Formula	System	Method	Remark	Result
amorphous SiO₂ surface with an OH density of 4.1 nm⁻²	bis(ethylcyclopentadienyl)ruthenium adsorbed on a full inhibitor layer of acetylacetone (enol) (bound by Hacac → C5H7O2* + H*; 0.7 per nm²), 1.45 nm² periodic slab, gas held at 10 Pa	transition-state theory on ωB97M-V//r²SCAN+rVV10	not checked against measurements; one patch of a glass that a learned potential made; the slab has a lower form; with estimated vibrations	log10 of the equilibrium site occupancy (fraction of sites) by the intact molecule at 250 °C, neglecting reactions -4.4
amorphous Si3N4 with 4.3 NH2 and 4.3 NH per nm²	dimethylbis(methylcyclopentadienyl)hafnium adsorbed on a full inhibitor layer of acetylacetone (enol) (bound by Hacac + NH2* → C5H7O2* + NH3; 3.4 per nm²), 1.16 nm² cell, gas at 10 Pa	transition-state theory on HSE06-D3(BJ)//r²SCAN+rVV10	not checked against measurements; one patch of a glass that a learned potential made; the slab has a lower form; with estimated vibrations	log10 of the equilibrium site occupancy (fraction of sites) by the intact molecule at 250 °C, neglecting reactions -7.7
clean (0001) surface of ruthenium	dicarbonyl(cyclopentadienyl)cobalt adsorbed on a full inhibitor layer of aniline (bound by aniline → C6H6N* + ½ H2; 1.9 per nm²), 1.57 nm² periodic slab, gas held at 10 Pa	transition-state theory on r²SCAN+rVV10	not checked against measurements; with estimated vibrations	log10 of the equilibrium site occupancy (fraction of sites) by the intact molecule at 250 °C, neglecting reactions 0.0
clean (110) surface of tungsten	MoCl5 adsorbed on a full inhibitor layer of (dimethylamino)trimethylsilane (bound by SiMe3(NMe2) → SiC5H14N* + ½ H2; 2.0 per nm²), 1.48 nm² periodic slab, gas held at 10 Pa	transition-state theory on rev-vdW-DF2//r²SCAN+rVV10	not checked against measurements; its electronic state is in doubt; the inhibitors move aside, over an unknown barrier; with estimated vibrations	log10 of the equilibrium site occupancy (fraction of sites) by the intact molecule at 400 °C, neglecting reactions 0.0